1. ZrTi3C2S2 (P3m1), (11-20) surface, 4.8 Å film: PET-OMat-S (machine-learned potential) surface energy σ 2.1 J/m²
2. hexagonal PbHgEu (10-10) (P63mc), 8.6 Å film: HSEsol (remark: doubtful: it includes the strain energy of another functional's geometry) surface energy σ 0.9 J/m²
3. 2H-NbS2 (P63/mmc), Br substituting for S, 25% Br: r2SCAN+rVV10 lattice constant a 3.355 Å, lattice parameter c 12.33 Å, average distance from the impurity site to the 3 nearest atoms 2.653 Å, volume change per atom 3.401 %
4. LiInSe2 (R-3m), (11-20) surface, 11.7 Å film: PET-OMAD-S (machine-learned potential) surface energy σ 0.5 J/m²
5. Ti2CSb (P63/mmc), (10-10) surface, 8.3 Å film: r2SCAN meta-GGA vacuum work function 3.4 eV
6. tetragonal GaIr2W (P4/mmm): PET-OMAD-S (machine-learned potential) volume 14 Å^3/atom
7. orthorhombic ordered In0.4Ga0.6As0.8Sb0.2 (Imm2): DFT (PBEsol) E_form -0.2 eV atom⁻¹
8. corundum-type diindium trisulfide, As-on-S substitution, 1 in 18: GW (G0W0@r2SCAN) (remark: doubtful) calculated max. energy gap near EF 0.446 eV, calculated energy gap between occupied and unoccupied states 0.446 eV [measured: undoped In2S3 (β, I41/amd): band gap 2.0 eV]
9. orthorhombic AlGa2Hf2 (Fdd2): AM05 electronic DOS in a window of about ±0.4 eV centered on the Fermi energy 0.492 states/eV per atom
10. Sc2BiSe (R-3m), Ti substituting for Sc, 1 in 14: r2SCAN meta-GGA electronic DOS in a window of about ±0.4 eV centered on the Fermi energy 0.491 states/eV per atom
11. In6AlPAs6 (Imm2): DFT (PBEsol) lattice constant a 4.237 Å, b lattice parameter 29.75 Å, lattice parameter c 5.981 Å
12. Cu2CdSiS2Se2 (Fmm2), (110) surface, 13.9 Å film: HISS valence band maximum below the vacuum level 6.6 eV
13. rhombohedral TaBiBa2O6 (R-3), Nb-on-Ba substitution, 1 in 6: DFT (PBEsol) (remark: doubtful) substitution energy 3.7 eV
14. tetragonal Ru4WV5 (110) (P4/mmm), 8.5 Å film: HSE06 hybrid DFT vacuum work function 4.8 eV
15. Mo2WSe6, neutral Se-on-Mo antisite (site 1 of 2) in a sheet, 27-atom cell: DFT (PBEsol) valence band maximum below the vacuum level 4.8 eV
16. tetragonal HfMg2O4 (I41/amd): HSE06 hybrid DFT lattice constant a 8.590 Å